Computed values

Crystal; Space group; System; Method; Remark; Isotropic ²⁷Al HFCC [MHz]; Axial part b of the aluminum-27 hyperfine interaction (A∥ = A_iso + 2b) [MHz]
2H-AlN; -; substitutional Tc impurity at the Al site, charge +2, spin 1, about C3v symmetry, nucleus: Al with 4 N at 1.87 to 1.96 Å, 3.19 Å from the atom with the most spin, mean of 3 alike; r²SCAN on HSE06 geometries; the isotropic part lacks core polarization; 6.97; 1.34
alpha-Al2O3; R-3c; substitutional Hf impurity at the Al site paired with a missing Al atom, charge -1, spin 1/2, about C1 symmetry, nucleus: Al with 6 O at 1.85 to 1.94 Å, 1.89 Å from the atom with the most spin; r²SCAN on HSE06 geometries; the isotropic part lacks core polarization; -18.8; 0.88